Simulation summary

crystal & symmetry & system & functional & result \\
\hline
trigonal SnZr$_{3}$STe$_{7}$ & P3m1, #156 & (0001) in-plane biaxial strain of -3.6% & optB88-vdW & density of states within about 0.4 eV of the Fermi level 0.396 states/eV per atom \\
tetragonal ScMnRh$_{2}$ & P4/mmm, #123 & - & GGA-PBEsol & density of states within about 0.4 eV of the Fermi level 0.504 states/eV per atom; spin polarisation near the Fermi level 45.65 %; largest spin moment on one atom 3.662 μB \\
tetragonal Nb$_{2}$Ru & P4/mmm, #123 & - & HSE & density of states within about 0.4 eV of the Fermi level 0.575 states/eV per atom; highest zone-centre vibration of the computed cell 277.4 cm⁻¹ \\
orthorhombic LaNi$_{4}$Ge & Cmmm, #65 & - & GGA-PBEsol & density of states within about 0.4 eV of the Fermi level 0.649 states/eV per atom; highest zone-centre vibration of the computed cell 291.1 cm⁻¹ \\
orthorhombic Lu$_{2}$Mn$_{3}$NiGe$_{4}$ & C222, #21 & - & r²SCAN & density of states within about 0.4 eV of the Fermi level 0.587 states/eV per atom; spin polarisation near the Fermi level -27.38 %; largest spin moment on one atom 3.578 μB \\
trigonal WSi$_{5}$C$_{6}$ & P3m1, #156 & - & r2SCAN+SOC & density of states within about 0.4 eV of the Fermi level 0.160 states/eV per atom \\
orthorhombic FeIr$_{5}$ & Cmmm, #65 & uniaxial strain ∥ [100]: +2.4%, transverse dimensions constant & HSE & density of states within about 0.4 eV of the Fermi level 0.628 states/eV per atom; largest spin moment on one atom 3.698 μB; energy relative to the unstrained cell 12.69 meV/atom; uniaxial stress, positive in tension 12.01 GPa \\
orthorhombic La$_{2}$PtAg$_{3}$ & Pmm2, #25 & - & WC & density of states within about 0.4 eV of the Fermi level 0.678 states/eV per atom \\
trigonal CrHfAs$_{2}$ & P-3m1, #164 & ε$_{biax}$ = +2% in the (0001) plane, all other strains zero & SCAN & density of states within about 0.4 eV of the Fermi level 0.447 states/eV per atom; largest spin moment on one atom 3.325 μB \\
pyrite-type SiAs2 & Pa-3 & - & r²SCAN & density of states within about 0.4 eV of the Fermi level 0.149 states/eV per atom \\
rhombohedral Zr$_{2}$FeZn$_{3}$ & R-3m, #166 & - & GGA-PBEsol & density of states within about 0.4 eV of the Fermi level 0.921 states/eV per atom; shear modulus (Hill average) 67.54 GPa; Young's modulus (Hill average) 171.2 GPa; elastic constant C11 198.1 GPa; elastic constant C12 85.30 GPa; elastic constant C13 80.00 GPa \\
orthorhombic Hf$_{3}$Rh$_{6}$Zn$_{2}$Ga & Immm, #71 & P = 15 GPa & GGA-PBEsol & density of states within about 0.4 eV of the Fermi level 0.411 states/eV per atom \\